Task: estimate the r2SCAN result for P substituting for O (site 3 of 4) in ZnSiO3 (Imm2) (1 in 30).
Answer: net spin magnetization integrated over the cell 1 μ_B and maximum local spin moment 0.292 μ_B

Q: What does PBEsol give for a neutral Ge vacancy in GeSiN2O (Cm) (30-atom cell)?
A: The net spin magnetization integrated over the cell is 4 μ_B.

Q: What does r2SCAN give for a neutral Al vacancy (next to 1 As and 3 P) in Al2AsP (P3m1) (32-atom cell) (remark: doubtful: the moment doesn't fit the electron count, so bands are partly filled on this k-mesh)?
A: The net spin magnetization integrated over the cell is 1.727 μ_B and the maximum local spin moment is 0.235 μ_B.

Task: estimate the PBEsol result for substitutional nitrogen on the oxygen site (site 1 of 4) in HfZrSi2O8 (#115) (dopant: N, 6.25%).
Answer: net spin magnetization integrated over the cell 0.999 μ_B and maximum local spin moment 0.535 μ_B

Q: What does PBE+rVV10L give for a neutral missing tungsten atom (next to 6 S) in ordered WS1.5Se0.5 (#156) ((0001)-oriented, in-plane biaxial strain of +1%, supercell size 24 atoms) (remark: doubtful: the moment doesn't fit the electron count, so bands are partly filled on this k-mesh)?
A: The net spin magnetization integrated over the cell is 0.685 μ_B and the maximum local spin moment is 0.108 μ_B.

Task: estimate the PBEsol result for substitutional nitrogen on the oxygen site in quartz-type germania (dopant: N, 5.56%).
Answer: net spin magnetization integrated over the cell 1 μ_B

Q: What does r2SCAN give for a neutral missing lithium atom (site 2 of 2) in lithium thiophosphate (#121) (periodic cell with 32 atoms)?
A: The net spin magnetization integrated over the cell is 1 μ_B and the maximum local spin moment is 0.062 μ_B.

Task: estimate the PW91 result for a neutral missing zinc atom in ordered Mg0.6Zn0.4O (#166) (periodic cell with 40 atoms).
Answer: net spin magnetization integrated over the cell 1.911 μ_B and maximum local spin moment 0.174 μ_B

Q: What does PBEsol give for substitutional carbon on the nitrogen site (next to 1 In, 4 Sc and 1 Y) in YSc2InN4 (#139) (1 out of 16) (remark: doubtful)?
A: The net spin magnetization integrated over the cell is 0.261 μ_B and the maximum local spin moment is 0.050 μ_B.

Q: What does PBE give for a neutral missing cobalt atom in CoNiB2 (#38) (periodic cell with 24 atoms) (remark: doubtful)?
A: The net spin magnetization integrated over the cell is 0.366 μ_B and the maximum local spin moment is 0.200 μ_B.

Task: estimate the LDA result for a neutral phosphorus antisite on the gallium site in In3GaP3As (#160) (periodic cell with 32 atoms).
Answer: net spin magnetization integrated over the cell 0.000 μ_B and maximum local spin moment 0.000 μ_B

Task: estimate the vdW-DF-cx result for a neutral missing zinc atom (site 4 of 4) in MgZn2O3 (#156) (periodic cell with 36 atoms) (remark: doubtful: the moment doesn't fit the electron count, so bands are partly filled on this k-mesh).
Answer: net spin magnetization integrated over the cell 1.834 μ_B and maximum local spin moment 0.364 μ_B